Computed values

The point defect As_Hf in monoclinic HfO2 (P21/c) (total magnetic moment 0 μB for q = -3 and 1 μB for q = -4) was studied in DD-r²SCAN (remark: one charge is never the lowest (negative U); the same atoms are lower as another defect; a lower electronic state was found; it has rearranged away from the named sites; other motions may carry the capture; one vibration describes it poorly; the carrier changes its orbital on the way; the host also self-traps holes; from an extrapolated curve; such barriers missed their lab check, and real ones can be far lower), where its Marcus barrier for valence-band hole capture by the -4 charge state equals 0.50 eV.

Within r2SCAN meta-GGA, cation-deficient wurtzite ZnO with 4.17% of cation sites vacant to compensate Hf on 4.17% of cation sites (zero pressure, one Zn44Hf2O48 SQS) (remark: not checked against measurements) is found to have an a lattice parameter of 3.257 Å and a unit-cell dimension along the c axis of 5.157 Å.

The reaction HfBr* + F* + HBr(g) → HfBr2* + HF(g) at a top Hf atom (originally bonded to 6 F) on amorphous HfOF2 (1.39 nm² cell) was studied in rev-vdW-DF2//r²SCAN+rVV10 (remark: not checked against measurements; one site of one small amorphous model), where its reaction energy of the ligand's uptake equals 0.24 eV.

An In atom (bonded to 5 O; 3.49 Å from the defect) at an O vacancy holding two H (charge +2; as one H on metal and a hydroxyl; the missing O was bonded to 2 Ga and 1 Zn; nearest metals Ga at 1.9 Å, Ga at 1.9 Å, Zn at 2.6 Å, In at 3.6 Å and Ga at 3.8 Å) in amorphous InGaZnO4 of low density (5.24 g/cm³) was studied in r2SCAN meta-GGA (remark: such values missed their lab check, which had only other elements; a learned potential made the glass), where its ¹¹⁵In C_Q equals -246 MHz and its quadrupole asymmetry parameter η equals 0.63.